Calculated properties

Compound & Symmetry & Case & Functional & Result \\
\hline
TbNiGa & Pnma & (001) surface, ending in Ga over Ni & r2SCAN & out-of-plane displacement of outer gallium atoms (positive away from the slab centre) -0.07 Å \\
Tb2Ni2Zn & Immm & (011) surface, ending in half a plane of Zn over Ni & r2SCAN & out-of-plane displacement of outer zinc atoms (positive away from the slab centre) -0.22 Å \\